Within r²SCAN, V4 W3 [I4/mmm] (+3.6% shear strain between [110] and [001]) is found to have a calculated energy band gap of 0.00 eV.

Within WC, BAl2Sb2As [P3m1] is found to have a calculated energy band gap of 0.00 eV.

Within M05-2X, AuVF6 [R-3] (+3% uniaxial strain along [0001], other dimensions held) is found to have a calculated energy band gap of 5.17 eV.

Within HSE06, germanium disulfide (GeS2) [P2_1/c] is found to have a calculated energy band gap of 3.53 eV. When GeS2 (amorphous) is measured, the optical gap is 3.15 eV.

Within HISS, Pt1 Ti1 [P2_13] is found to have a calculated energy band gap of 0.00 eV.

Within revTPSS, O8 Sr6 Ta1 [Fm-3m] (-2% biaxial strain in the (001) plane) is found to have a calculated energy band gap of 0.00 eV.

Pb2HfTiO6 [P4/mmm] was studied in DD-r²SCANH, where its calculated energy band gap equals 2.97 eV.

Within LDA, C8 Si7 Sn1 [R3m] is found to have a calculated energy band gap of 0.71 eV.

Within r²SCAN, Fe2 In1 Si1 [P4/mmm] (spins alternating (100) planes) is found to have a calculated energy band gap of 0.00 eV.

Within r²SCAN-L, Ag2 F6 Tc1 [P-3m1] is found to have a calculated energy band gap of 0.00 eV.

Within PBEsol, Ba3 Cu2 O5 [Immm] is found to have a calculated energy band gap of 0.00 eV.

Within r²SCAN0, PbGe2Se2Te [P3m1] is found to have a calculated energy band gap of 1.42 eV.

Within PBEsol, Bi2 In1 Tl1 Zn2 [Cm] is found to have a calculated energy band gap of 0.00 eV.

Hf2TiSiC4 [P3m1] (P3m1 order with 40% unlike pairs) was studied in evGW0@r²SCAN, where its calculated energy band gap equals 1.48 eV.

Within rev-vdW-DF2, B5 In3 N5 P3 [P3m1] is found to have a calculated energy band gap of 0.00 eV.

Hf1 Pt1 Sn1 Te6 [P3m1] (at 3 GPa) was studied in HSE06+D3(BJ), where its calculated energy band gap equals 0.00 eV.

Within HSEsol, Sn3S2Se4 [P3m1] is found to have a calculated energy band gap of 1.28 eV.

Within PBEsol, SrAu2Ga2 [P4/nmm] is found to have a calculated energy band gap of 0.00 eV.

Within DD-RSH-CAM, Ga3 In2 P5 [Imm2] (-1.6% biaxial strain in the (100) plane) is found to have a calculated energy band gap of 1.94 eV. Measurements on Ga0.6In0.4P (alloy, F-43m) find an optical gap of 1.85 eV (continuous film 3-3.5 nm thick on GaP(111), ion-implanted and annealed, light absorption edge extrapolation).

Co4 Eu1 P3 [P4/mmm] (+2% biaxial strain in the (001) plane) was studied in PBEsol, where its calculated energy band gap equals 0.00 eV.

Within DD-RSH-CAM, Al1 Ga7 Se8 [P3m1] is found to have a calculated energy band gap of 2.05 eV.

Within HSE06+D3(BJ), CH8N4O4S [P-1] (at 0.5 GPa) is found to have a calculated energy band gap of 7.02 eV.

Al2SnS [I-42d] was studied in WC, where its calculated energy band gap equals 0.87 eV.

O7 P1 Rh3 [R3m] (on the lattice of Co3PO7) was studied in optB88-vdW, where its calculated energy band gap equals 0.00 eV.